Calculations on an ordered alloy with Be substituting for 1 of 8 Ga atoms in GaN (gallium mononitride) (P63mc) (wurtzite structure, neutral Ga7BeN8 cell of symmetry P3m1, in tension along [0001], other stresses relaxed) with RPBE (remark: not checked against measurements; earlier instabilities weren't tested) yield a change in the ideal tensile strength from the pure host's of -21.7 %.

With r²SCAN, we obtain for an ordered alloy with B substituting for 1 of 32 Si atoms in Si (elemental silicon) (Fd-3m) (neutral Si31B cell of symmetry I-43m, in tension along [111], other stresses relaxed) (remark: not checked against measurements; earlier instabilities weren't tested) a change in the ideal tensile strength from the pure host's of 1.5 %.